Within GW (G₀W₀@PBE), Hf2ZrS6 (R-3) is found to have a calculated smallest direct gap of 2.281 eV. Within DFT-PBEsol, NaLi2H3 (P-3m1) is found to have a calculated smallest direct gap of 3.636 eV. Experiment gives LiNbO3 (R3c) a smallest direct gap of 3.8 eV (single crystal, optical absorption). Within GW (G₀W₀@PBE), ilmenite-type LiNbO3 (R-3) is found to have a calculated smallest direct gap of 5.719 eV. KBiO2 (R-3m) was studied in DFT (r2SCAN), where its calculated smallest direct gap equals 2.088 eV. Experiment gives unstrained TiO2 (rutile, P42/mnm) a smallest direct gap of 3.2 eV. rutile (TiO2) (biaxial ε_∥ = -2%, (001) plane) was studied in DFT-PBE, where its calculated smallest direct gap equals 1.938 eV. Within hybrid DFT (HSE06), PtS2 (P-3m1) (-1.5% uniaxial strain along [11-20]) is found to have a calculated smallest direct gap of 1.375 eV. Within GLLB-SC, In3AlP2As2 (Pmm2) (biaxial ε_∥ = -3%, (001) plane) is found to have a calculated smallest direct gap of 1.078 eV. RbAu (Pm-3m) (-1.5% biaxial strain in the (001) plane) was studied in DFT (r2SCAN), where its calculated smallest direct gap equals 1.785 eV. Bi2WO6 (Aea2) (-1.6% axial strain in the [001] direction) was studied in DFT-PBEsol, where its calculated smallest direct gap equals 1.849 eV. Within PBEsol0, ZnCr2O4 (I41/amd) is found to have a calculated smallest direct gap of 4.963 eV and a largest spin moment on one atom of 2.436 μB. MgCdSSe (Pmm2) (biaxial ε_∥ = -2%, (001) plane) was studied in GW (G₀W₀@PBE), where its calculated smallest direct gap equals 2.767 eV. A sheet of ZrS2 (-1.5% uniaxial strain along a shortest lattice vector) was studied in DFT (LDA), where its calculated smallest direct gap equals 1.424 eV.